cubic intermetallic YAg2In(110) slab (No. 225), 4.9 Å film; HSE06; D(E) averaged from about 0.2 eV below to about 0.2 eV above EF 0.378 states/eV per atom
monoclinic Ag4 Ca4 Cl1 I3 Te4 (No. 8); SevenNet-l3i5+D3(BJ) (machine-learned potential); average volume per atom 30.4 Å³ per atom
monoclinic tantalum nickel sulfide TaNi2S3 (No. 11), two-dimensional crystal, 2 layers; r2SCAN+D3(BJ); average nearest-neighbor distance 2.253 Å; height difference Δz between the highest and lowest atoms 8.935 Å; average spacing between neighboring layers 5.783 Å
tetragonal indium gallium telluride In5Ga3Te8 (No. 139), neutral missing gallium atom (V(Ga)) (site 2 of 2), 32-atom cell; vdW-DF2; D(E) averaged from about 0.4 eV below to about 0.4 eV above EF 0.394 states/eV per atom